crystal & case & functional & remark & O 1s chemical shift in binding energy, referenced to the average of all O sites in the defect-free film [eV] \\
\hline
non-crystalline InGaZnO$_4$ & O atom (neighbours Ga at 1.81 Å (which has 4 O), Zn at 1.93 Å (5 O), Zn at 2.01 Å (3 O); 2.6 Å from the defect) at interstitial H (charge -1; as H on metal; nearest metals Zn at 1.6 Å, Zn at 1.8 Å, Ga at 2.6 Å, Zn at 2.7 Å and In at 3.2 Å) & r²SCAN ΔSCF & not checked against measurements; a learned potential made the glass; usually not the lowest form at this charge; without the cell's charged background, about 0.2 eV higher per unit of positive charge & -0.75 \\